Computed values

formula, symmetry, system, functional, remark, result
Rb3KIn4As4H4, No. 160, -, PET-OMAD-S (machine-learned potential), -, Voigt–Reuss–Hill shear modulus 15.56 GPa; E_VRH 39.06 GPa; elastic constant C11 58.48 GPa; elastic constant C12 24.00 GPa; elastic constant C13 13.02 GPa; elastic constant C33 34.43 GPa
cobalt phosphoselenide, No. 14, -, PET-OMat-S (machine-learned potential), -, Voigt–Reuss–Hill shear modulus 93.83 GPa; E_VRH 228.3 GPa; isotropic Poisson ratio (VRH) 0.216; isotropic aggregate VP 6.464 km s⁻¹; transverse elastic wave velocity in the polycrystal 3.888 km s⁻¹; ΘD (elastic) 518.4 K
AsOF, No. 4, initialized in the P21 phase, rev-vdW-DF2, -, Voigt–Reuss–Hill shear modulus 10.14 GPa; E_VRH 24.85 GPa; isotropic Poisson ratio (VRH) 0.225
Zr2N2O, No. 139, -, SevenNet-l3i5+D3(BJ) (machine-learned potential), -, Voigt–Reuss–Hill shear modulus 29.36 GPa; E_VRH 82.54 GPa; max. Γ phonon freq. (computed cell) 789.7 cm-1; isotropic Poisson ratio (VRH) 0.406; isotropic aggregate VP 6.663 km s⁻¹; transverse elastic wave velocity in the polycrystal 2.655 km s⁻¹
ilmenite CdSnO3, R-3, -, PET-MAD-S 1.6 (machine-learned potential), -, Voigt–Reuss–Hill shear modulus 49.72 GPa; E_VRH 134.5 GPa; elastic constant C11 273.7 GPa; elastic constant C12 145.3 GPa; elastic constant C13 99.14 GPa; elastic constant C33 182.7 GPa
BeCd2Se2Te, P3m1, -, MACE-MPA-0 (machine-learned potential), -, Voigt–Reuss–Hill shear modulus 18.72 GPa; E_VRH 49.80 GPa; elastic constant C11 76.25 GPa; elastic constant C12 33.97 GPa; elastic constant C13 30.65 GPa; elastic constant C33 98.23 GPa
CoCu7, No. 187, -, EAM (force field), -, Voigt–Reuss–Hill shear modulus 48.87 GPa; E_VRH 131.2 GPa; elastic constant C11 221.4 GPa; elastic constant C12 121.9 GPa; elastic constant C13 76.39 GPa; elastic constant C33 260.2 GPa
SrPd2Si2, P4/nmm, -, PET-MAD-S 1.6 (machine-learned potential), -, Voigt–Reuss–Hill shear modulus 37.62 GPa; E_VRH 100.1 GPa; elastic constant C11 160.1 GPa; elastic constant C12 42.81 GPa; elastic constant C13 85.67 GPa; elastic constant C33 140.8 GPa
CrNi2Al, No. 225, -, PET-OMat-S (machine-learned potential), doubtful: the cell is unstable against strain in DFT, Voigt–Reuss–Hill shear modulus 41.18 GPa; E_VRH 113.3 GPa; elastic constant C11 157.9 GPa; elastic constant C12 150.0 GPa; elastic constant C44 118.9 GPa; isotropic Poisson ratio (VRH) 0.376
Sc8Co4SnSb3, Cm, -, PET-OMat-S (machine-learned potential), -, Voigt–Reuss–Hill shear modulus 39.15 GPa; E_VRH 101.6 GPa; isotropic Poisson ratio (VRH) 0.298; isotropic aggregate VP 4.854 km s⁻¹; transverse elastic wave velocity in the polycrystal 2.604 km s⁻¹; ΘD (elastic) 322.2 K
KAuS2O8, P-1, -, MACE-MPA-0 (machine-learned potential), -, Voigt–Reuss–Hill shear modulus 7.27 GPa; E_VRH 18.63 GPa; isotropic Poisson ratio (VRH) 0.280; isotropic aggregate VP 2.545 km s⁻¹; transverse elastic wave velocity in the polycrystal 1.406 km s⁻¹; ΘD (elastic) 184.7 K
PtCu8, I4/mmm, -, EAM (force field), -, Voigt–Reuss–Hill shear modulus 56.43 GPa; E_VRH 147.9 GPa; elastic constant C11 227.8 GPa; elastic constant C12 51.16 GPa; elastic constant C13 110.4 GPa; elastic constant C33 168.2 GPa
WAl2Mo2C5, R3m, -, PET-OMAD-S (machine-learned potential), -, Voigt–Reuss–Hill shear modulus 97.05 GPa; E_VRH 259.0 GPa; elastic constant C11 399.1 GPa; elastic constant C12 173.3 GPa; elastic constant C13 188.3 GPa; elastic constant C33 449.9 GPa
Cd4HgZnSe6, No. 156, -, GGA-PBEsol, -, Voigt–Reuss–Hill shear modulus 15.83 GPa; E_VRH 43.24 GPa; elastic constant C11 74.20 GPa; elastic constant C12 44.49 GPa; elastic constant C13 38.72 GPa; elastic constant C33 91.33 GPa
Sr3Ga2O6, I4/mmm, -, MACE-MPA-0 (machine-learned potential), -, Voigt–Reuss–Hill shear modulus 52.66 GPa; E_VRH 136.4 GPa; elastic constant C11 160.2 GPa; elastic constant C12 122.1 GPa; elastic constant C13 56.95 GPa; elastic constant C33 206.1 GPa
Pt5Ni7, No. 8, -, SevenNet-0 (machine-learned potential), -, Voigt–Reuss–Hill shear modulus 58.84 GPa; E_VRH 162.0 GPa; isotropic Poisson ratio (VRH) 0.376; isotropic aggregate VP 4.473 km s⁻¹; transverse elastic wave velocity in the polycrystal 1.992 km s⁻¹; ΘD (elastic) 285.0 K
In2B3AsSb4, No. 160, -, PET-OMat-S (machine-learned potential), -, Voigt–Reuss–Hill shear modulus 30.48 GPa; E_VRH 78.75 GPa; elastic constant C11 100.3 GPa; elastic constant C12 32.43 GPa; elastic constant C13 45.58 GPa; elastic constant C33 128.2 GPa
Mg2MnPN4, No. 42, -, r²SCAN, -, Voigt–Reuss–Hill shear modulus 86.53 GPa; E_VRH 220.8 GPa; max. Γ phonon freq. (computed cell) 896.4 cm-1; maximum spin magnetic moment on a single atom 3.458 μ_B; isotropic Poisson ratio (VRH) 0.276; isotropic aggregate VP 8.862 km s⁻¹
Cd2Hg2Te3S, No. 1, -, PET-OMAD-S (machine-learned potential), -, Voigt–Reuss–Hill shear modulus 12.58 GPa; E_VRH 34.46 GPa; isotropic Poisson ratio (VRH) 0.369; isotropic aggregate VP 2.994 km s⁻¹; transverse elastic wave velocity in the polycrystal 1.362 km s⁻¹; ΘD (elastic) 144.2 K
Mn2Co4AlSn, R-3m, on the lattice of Mn2Co4AlGe, PET-OMat-S (machine-learned potential), -, Voigt–Reuss–Hill shear modulus 112.7 GPa; E_VRH 292.2 GPa; elastic constant C11 417.5 GPa; elastic constant C12 157.5 GPa; elastic constant C13 136.3 GPa; elastic constant C33 454.4 GPa
MoMnIrGe, No. 216, -, SevenNet-l3i5 (machine-learned potential), -, Voigt–Reuss–Hill shear modulus 25.51 GPa; E_VRH 73.51 GPa; elastic constant C11 218.1 GPa; elastic constant C12 202.2 GPa; elastic constant C44 52.62 GPa; isotropic Poisson ratio (VRH) 0.441
Fe2Co2Ga, No. 166, -, GGA-PBEsol, -, Voigt–Reuss–Hill shear modulus 89.57 GPa; E_VRH 234.5 GPa; elastic constant C11 383.1 GPa; elastic constant C12 140.6 GPa; elastic constant C13 102.4 GPa; elastic constant C33 386.2 GPa
Fe2CoPt3, No. 65, -, EAM (force field), -, Voigt–Reuss–Hill shear modulus 59.58 GPa; E_VRH 163.9 GPa; isotropic Poisson ratio (VRH) 0.376; isotropic aggregate VP 4.286 km s⁻¹; transverse elastic wave velocity in the polycrystal 1.913 km s⁻¹; ΘD (elastic) 274.3 K
Y3RuTl3Ge2, No. 189, -, PET-MAD-S 1.6 (machine-learned potential), -, Voigt–Reuss–Hill shear modulus 38.56 GPa; E_VRH 99.04 GPa; elastic constant C11 118.7 GPa; elastic constant C12 48.32 GPa; elastic constant C13 57.90 GPa; elastic constant C33 123.8 GPa
YbSb2O4I, P4/mmm, -, r²SCAN, -, Voigt–Reuss–Hill shear modulus 36.70 GPa; E_VRH 91.33 GPa; elastic constant C11 176.1 GPa; elastic constant C12 94.61 GPa; elastic constant C13 18.66 GPa; elastic constant C33 52.38 GPa
CaPt6B2, P6/mmm, -, PET-OMAD-S (machine-learned potential), -, Voigt–Reuss–Hill shear modulus 38.53 GPa; E_VRH 107.7 GPa; elastic constant C11 256.8 GPa; elastic constant C12 128.6 GPa; elastic constant C13 107.3 GPa; elastic constant C33 406.7 GPa
PtNi4, No. 71, -, MACE-MPA-0 (machine-learned potential), -, Voigt–Reuss–Hill shear modulus 89.74 GPa; E_VRH 236.4 GPa; isotropic Poisson ratio (VRH) 0.317; isotropic aggregate VP 5.309 km s⁻¹; transverse elastic wave velocity in the polycrystal 2.747 km s⁻¹; ΘD (elastic) 399.8 K
Co2Pd8Ga, No. 12, -, PET-OMat-S (machine-learned potential), -, Voigt–Reuss–Hill shear modulus 50.22 GPa; E_VRH 135.4 GPa; isotropic Poisson ratio (VRH) 0.348; isotropic aggregate VP 4.469 km s⁻¹; transverse elastic wave velocity in the polycrystal 2.157 km s⁻¹; ΘD (elastic) 295.8 K
Li3Mg, No. 225, -, PET-OMat-S (machine-learned potential), -, Voigt–Reuss–Hill shear modulus 6.68 GPa; E_VRH 17.87 GPa; elastic constant C11 21.48 GPa; elastic constant C12 16.79 GPa; elastic constant C44 13.01 GPa; isotropic Poisson ratio (VRH) 0.338
Rb2FeSe2, No. 72, -, GGA-PBEsol, -, Voigt–Reuss–Hill shear modulus 9.48 GPa; E_VRH 24.91 GPa; maximum spin magnetic moment on a single atom 3.236 μ_B; isotropic Poisson ratio (VRH) 0.314; isotropic aggregate VP 2.894 km s⁻¹; transverse elastic wave velocity in the polycrystal 1.508 km s⁻¹
HfGa2F8, No. 12, -, r²SCAN, -, Voigt–Reuss–Hill shear modulus 19.21 GPa; E_VRH 51.63 GPa; isotropic Poisson ratio (VRH) 0.344; isotropic aggregate VP 3.972 km s⁻¹; transverse elastic wave velocity in the polycrystal 1.937 km s⁻¹
FeCo2Ni, I-4m2, -, SevenNet-0 (machine-learned potential), -, Voigt–Reuss–Hill shear modulus 45.78 GPa; E_VRH 124.8 GPa; elastic constant C11 184.9 GPa; elastic constant C12 134.2 GPa; elastic constant C13 134.6 GPa; elastic constant C33 188.8 GPa